Simulation summary

Task: estimate the HSE result for vanadium at an interstitial site in diamond cubic elemental silicon [Fd-3m] (charge +1, spin 2, about D2d symmetry, nucleus: Si with 4 Si at 2.33 to 2.41 Å and 1 V at 2.48 Å, 2.48 Å from the atom with the most spin, mean of 4 alike) (remark: the ground state is unsure).
Answer: net spin on the atom (in its Voronoi cell) 0.087 electrons, net s spin on the atom (in its PAW sphere) -0.005 electrons, net p spin on the atom (in its PAW sphere) 0.006 electrons and net d spin on the atom (in its PAW sphere) 0.013 electrons